Simulation summary

## Hg3Mg3ZnSe7 [R3]
SOGGA results
remark: doubtful: it includes the strain energy of another functional's geometry
enthalpy of mixing ΔH_mix from the R3 end members Hg₃Zn₄Se₇ and Hg₃Mg₄Se₇: 1.692 meV per atom